S diffusion along the coincidence interface of Cu(001) with TiN(001), 13:9 supercell match, relative rotation 33.7°, with the strain (1.5% and 1.5%) applied to TiN by DFT-PBEsol (remark: the same calculation in r2SCAN missed its lab check; an idealized interface) -> diffusion barrier of the S_CuV_Cu pair along [110] 1.17 eV, diffusion barrier of the S_CuV_Cu pair along [-110] 1.17 eV, migration activation energy Em of interstitial(cy) S parallel to [110] 1.39 eV, migration activation energy Em of interstitial(cy) S parallel to [-110] 1.39 eV